We ran DFT (r2SCAN) on rhombohedral In4GaAs4Sb (space group R3m) and found that its unit-cell parameter a is 4.322 Å, its lattice parameter c is 53.14 Å, its density ρ is 5.508 g cm⁻³ and its nearest-neighbor distance averaged over all atoms is 2.610 Å.

We ran sX-LDA on CdTe (cadmium telluride) (+1.5% shear, axes [110] and [001]) and found that its theoretical direct band gap is 1.139 eV. As measured, unstrained CdTe (F-43m) has a band gap of 1.5 eV (bulk).

We ran hybrid DFT (HSE06) on trigonal VMn3Ga2C2 (space group P3m1) and found that its volume is 12 A^3/atom.

We ran MACE-MPA-0 (machine-learned potential) on cubic VRuIrGa (space group F-43m) (P = 1.5 GPa) and found that its lowest zone-centre optic mode frequency (negative when imaginary) is 167.8 1/cm.